Crystal	Space group	Functional	Remark	Result
B2 O5 Sr1 Zn1	C2, no. 5	LDA	doubtful	hole mass (harmonic mean over directions) 2.529 m_e
CsLiZnTe2	I-4m2	PBEsol	-	hole mass (harmonic mean over directions) 0.417 m_e; shear modulus (Hill average) 14.85 GPa; Young's modulus (Hill average) 36.61 GPa; elastic constant C11 51.35 GPa; elastic constant C12 8.49 GPa
Ir1 La6 O12	R-3, no. 148	r2SCAN	doubtful	hole mass (harmonic mean over directions) 3.873 m_e
Ag1 Br3 Na2	Immm, no. 71	r2SCAN	doubtful	hole mass (harmonic mean over directions) 1.335 m_e
Na2LaAgI6	P-3m1	HSE06	doubtful	hole mass (harmonic mean over directions) 2.724 m_e
ordered Rb0.5Na0.5IO3	Pm, no. 6	r2SCAN	-	hole mass (harmonic mean over directions) 0.612 m_e
Y3AlSb4	R3m	MS-PBEl	doubtful	hole mass (harmonic mean over directions) 0.366 m_e
C2 N2 S2 Zn1	P2_1/c, no. 14	LDA	doubtful	hole mass (harmonic mean over directions) 3.166 m_e
ordered SnS0.4Te0.6	Cm, no. 8	TPSS	doubtful: the gap is so narrow that the bands may be inverted	hole mass (harmonic mean over directions) 0.118 m_e
Ca1 F4 Pb1	I4_1/amd, no. 141	PBEsol	-	hole mass (harmonic mean over directions) 2.849 m_e; shear modulus (Hill average) 29.65 GPa; Young's modulus (Hill average) 79.18 GPa; elastic constant C11 132.9 GPa; elastic constant C12 60.62 GPa
Au1 I1 S2	C222_1, no. 20	rVV10	doubtful: two programs disagree under rVV10	hole mass (harmonic mean over directions) 1.488 m_e
In1 Se3	P1, no. 1	rSCAN	doubtful	hole mass (harmonic mean over directions) 0.934 m_e
Mg1 P2 Pb1	I-42d, no. 122	GLLB-SC	-	hole mass (harmonic mean over directions) 0.277 m_e
ordered Ga0.25Al0.75P0.5Sb0.5	Cm, no. 8	r2SCAN+SOC	-	hole mass (harmonic mean over directions) 0.225 m_e
Cd1 Mg1 Se2 Te1 Zn1	Pm, no. 6	r2SCAN	-	hole mass (harmonic mean over directions) 0.360 m_e; highest zone-centre vibration of the computed cell 305.1 cm⁻¹; energy of mixing from MgCdZnTe3 and MgCdZnSe3 in the R3m structure 11.74 meV/atom
Bi1 Li2 Mg2 Sb1	P4mm, no. 99	SCAN	-	hole mass (harmonic mean over directions) 0.285 m_e
cubic antiperovskite Li3OI	-	WC	-	hole mass (harmonic mean over directions) 0.912 m_e
Au2 Rb2 S4 Th1	C2/m, no. 12	mTASK	doubtful	hole mass (harmonic mean over directions) 0.596 m_e
C1 In2 N2 O2	P6_3/mmc, no. 194	WC	doubtful	hole mass (harmonic mean over directions) 1.423 m_e
Br6 Cd1 Si1	R-3, no. 148	PBEsol	-	hole mass (harmonic mean over directions) 1.083 m_e; shear modulus (Hill average) 14.16 GPa; Young's modulus (Hill average) 36.20 GPa; elastic constant C11 40.53 GPa; elastic constant C12 13.45 GPa
Ag1 Cu1 Sc2 Se4	Cm, no. 8	LMBJ	-	hole mass (harmonic mean over directions) 0.634 m_e
ordered CuGaSe0.5S1.5	C2, no. 5	PBEsol	-	hole mass (harmonic mean over directions) 0.284 m_e; shear modulus (Hill average) 35.77 GPa; Young's modulus (Hill average) 93.78 GPa; highest zone-centre vibration of the computed cell 344.4 cm⁻¹; energy of mixing from CuGaSe2 and CuGaS2 in the I-42d structure 4.823 meV/atom; Poisson's ratio (Hill average) 0.311
Ba2 C4 Ca1 Mg1 O12	Pm, no. 6	r2SCAN	doubtful	hole mass (harmonic mean over directions) 2.337 m_e
ordered Hf0.5Ti0.5S2	C2/c, no. 15	LDA	doubtful: the gap is so narrow that the bands may be inverted	hole mass (harmonic mean over directions) 0.587 m_e